Computed values

| compound | space group | case | theory | result |
|---|---|---|---|---|
| CaNi$_{4}$Ge$_{6}$ (calcium nickel germanide) | I$\bar{4}$2m | (001)-oriented surface, 4.4 Å slab | DFT (PBEsol) | surface energy σ 1.14 J/m² |
| CrB-type YSi | Cmcm | Ge substituting for Si, 1 in 16 | r2SCAN meta-GGA | substitution energy -0.12 eV |